Calculated properties

An O atom (bonded to 3 In and 1 Zn; to 2 In and 1 Zn without the defect; 2.93 Å from the defect) at interstitial H (charge -1; as a hydroxyl; nearest metals Zn at 2.4 Å, Zn at 2.4 Å, In at 2.6 Å, Zn at 2.7 Å and In at 2.9 Å) in a-In-Zn-O (cation ratio In:Zn = 1:5) was studied in r²SCAN (remark: such values missed their lab check; a learned potential made the glass; it may ionize in a larger cell; metals trap two of the electrons, and in HSE06 such forms are almost never as stable as charge +1), where its ¹⁷O C_Q equals 2.89 MHz and its asymmetry parameter η of the electric field gradient tensor equals 0.36.
the aqueous oxidation of the Zn-Se bond of Zn(OH)(H2O)2-SeH (a cluster model of ZnSe) by H2O2 (3 further explicit waters, etchant at 1 mol/L, multistep oxidation) was studied in PBE0-D3(BJ)/SMD//B3LYP-D4 (remark: this method missed its lab check; the metal has fewer neighbors than in many solids, so may react far more easily than its film; the metal may hold too few waters; ωB97M-V's barriers on metals are below measured ones), where its overall free-energy barrier ΔG‡ (25 °C, largest climb from the reactants or any earlier minimum) equals 103.0 kJ/mol and its log₁₀(k<sub>TST</sub>/s⁻¹) per bond (25 °C, [etchant] = 1 M) equals -5.3.
The band of the skeletal bend at C bonded to three C and Ru (the higher in wavenumber of 2 such; one mode per cell) at the reacting site after the step N-H* + Ru(EtCp)(dmpd) → N-Ru(EtCp)* + Hdmpd (dmpd = 2,4-dimethylpentadienyl) on β-Si3N4(0001) with 6.0 NH2 and 6.0 NH per nm² (1.5 nm² cell) was studied in GGA-PBEsol (remark: not checked against measurements; the product may have lower forms; rough, from few k-points), where its in-plane IR intensity per cell (x + y) equals 19 km/mol.
the reaction HfI4* → HfI3* + I* on Hf/N-terminated HfN(100) was studied in RPBE//rev-vdW-DF2, where its reaction barrier measured from the adsorbed reactant equals 0.63 eV and its apparent activation energy relative to the gas-phase reactant equals -2.10 eV.